HfZrSe2Te2 (P2/m)
functional: LDA
volume: 25 Å³ per atom